[LAK on r²SCAN geometries] amorphous oxide with a metal composition of In:Ga:Zn = 5:1:3, O atom (bonded to 1 In and 3 Zn; 3.15 Å from the defect) at an O vacancy (charge 0; the missing O was bonded to 2 In and 2 Zn; nearest metals Zn at 1.5 Å, In at 1.9 Å, In at 2.0 Å, Zn at 2.9 Å and Zn at 3.5 Å) (remark: such values missed their lab check; a learned potential made the glass; the structure isn't a minimum in HSE06): nuclear quadrupole coupling constant C_Q of ¹⁷O = -0.90 MHz
[DFT-r2SCAN] amorphous Ga-Zn-O with Ga:Zn = 2:1, O atom (bonded to 1 Ga and 3 Zn at 1.84 to 2.27 Å), sample 8, generated by quenching, no defect introduced (remark: such values missed their lab check; a learned potential made the glass): nuclear quadrupole coupling constant C_Q of ¹⁷O = 2.65 MHz, ηQ = 0.48
[HSE06 on r²SCAN geometries] Ga₂O₃ in the amorphous state, O atom (bonded to 3 Ga; 2.46 Å from the defect) at an O vacancy holding two H (charge 0; as two H on metals; the missing O was bonded to 3 Ga; nearest metals Ga at 1.6 Å, Ga at 2.0 Å, Ga at 2.1 Å, Ga at 3.0 Å and Ga at 3.6 Å) (remark: such values missed their lab check; a learned potential made the glass): nuclear quadrupole coupling constant C_Q of ¹⁷O = 5.70 MHz
[LAK on r²SCAN geometries] amorphous Ga-Zn oxide (Ga:Zn = 1:5), O atom (bonded to 1 Ga and 3 Zn; to 1 Ga and 2 Zn without the defect; 2.59 Å from the defect) at an O vacancy holding two H (charge +2; as one H on metal and a hydroxyl; the missing O was bonded to 1 Ga and 3 Zn; nearest metals Ga at 1.7 Å, Zn at 2.1 Å, Zn at 2.1 Å, Zn at 2.3 Å and Zn at 3.4 Å) (remark: such values missed their lab check; a learned potential made the glass): nuclear quadrupole coupling constant C_Q of ¹⁷O = -1.39 MHz
[HSE06 on r²SCAN geometries] amorphous Ga-Zn-O with Ga:Zn = 5:1, O atom (bonded to 3 Ga at 1.87 to 1.94 Å), sample 6, generated by quenching, no defect introduced (remark: such values missed their lab check; a learned potential made the glass): nuclear quadrupole coupling constant C_Q of ¹⁷O = 6.13 MHz
[DFT-r2SCAN] amorphous In-Ga-Zn oxide (In:Ga:Zn = 3:1:1), O atom (bonded to 1 In, 1 Ga and 1 Zn; 3.80 Å from the defect) at an O vacancy holding one H (charge +1; as H on metal; the missing O was bonded to 2 In and 1 Ga; nearest metals Ga at 1.8 Å, In at 2.1 Å, In at 2.6 Å, In at 3.2 Å and In at 3.7 Å) (remark: such values missed their lab check; a learned potential made the glass; the sign means little, as η is near 1): nuclear quadrupole coupling constant C_Q of ¹⁷O = 5.16 MHz, ηQ = 0.90
[HSE06 on r²SCAN geometries] amorphous In-Ga-Zn oxide (In:Ga:Zn = 3:2:1), O atom (bonded to 3 In and 1 Ga; to 2 In and 1 Ga without the defect; 3.97 Å from the defect) at an O vacancy (charge +2; the missing O was bonded to 1 In and 2 Ga; nearest metals In at 1.9 Å, Ga at 2.2 Å, Ga at 2.7 Å, Ga at 3.4 Å and Ga at 3.5 Å) (remark: such values missed their lab check; a learned potential made the glass; includes a lasting rearrangement of the glass): nuclear quadrupole coupling constant C_Q of ¹⁷O = 1.91 MHz
[DFT-r2SCAN] InGaZnO₄ in the amorphous state, O atom (bonded to 1 Ga and 2 Zn; 3.88 Å from the defect) at an O vacancy with one H 2.7 Å away (charge -1; as H on metal; the missing O was bonded to 1 In and 3 Zn; the metals nearest to the vacant site are In at 1.4 Å, Zn at 2.2 Å, Zn at 2.4 Å, Zn at 3.0 Å and In at 3.2 Å) (remark: such values missed their lab check; a learned potential made the glass; metals trap two of the electrons, and in HSE06 such forms are almost never as stable as charge +1; includes a lasting rearrangement of the glass): nuclear quadrupole coupling constant C_Q of ¹⁷O = 4.80 MHz, ηQ = 0.07
[HSE06 on r²SCAN geometries] amorphous oxide with a metal composition of In:Ga:Zn = 1:2:1, O atom (bonded to 2 In and 1 Ga at 1.84 to 2.32 Å), sample 6, generated by quenching, no defect introduced (remark: such values missed their lab check; a learned potential made the glass): nuclear quadrupole coupling constant C_Q of ¹⁷O = 5.37 MHz
[DFT-r2SCAN] amorphous oxide with a metal composition of In:Ga:Zn = 10:1:1, O atom (bonded to 3 In and 1 Zn; 3.85 Å from the defect) at interstitial H (charge -1; as H on metal; nearest metals In at 1.7 Å, In at 2.0 Å, In at 3.1 Å, In at 3.5 Å and Ga at 3.7 Å) (remark: such values missed their lab check; a learned potential made the glass; usually not the lowest form at this charge): nuclear quadrupole coupling constant C_Q of ¹⁷O = 1.88 MHz, ηQ = 0.67
[DFT-r2SCAN] amorphous Ga-Zn oxide (Ga:Zn = 1:1), O atom (bonded to 1 Ga and 2 Zn; 2.75 Å from the defect) at an O vacancy (charge 0; the missing O was bonded to 2 Ga and 1 Zn; nearest metals Ga at 1.2 Å, Ga at 1.7 Å, Zn at 2.7 Å, Ga at 3.1 Å and Zn at 3.3 Å) (remark: such values missed their lab check; a learned potential made the glass; the sign means little, as η is near 1): nuclear quadrupole coupling constant C_Q of ¹⁷O = 3.60 MHz, ηQ = 0.96
[DFT-r2SCAN] amorphous In-Ga-O with In:Ga = 1:2, O atom (bonded to 2 In and 1 Ga; 3.10 Å from the defect) at an O vacancy (charge 0; the missing O was bonded to 1 In and 2 Ga; nearest metals Ga at 1.5 Å, In at 1.5 Å, Ga at 2.5 Å, Ga at 3.3 Å and In at 3.4 Å) (remark: such values missed their lab check; a learned potential made the glass): nuclear quadrupole coupling constant C_Q of ¹⁷O = 5.13 MHz, ηQ = 0.51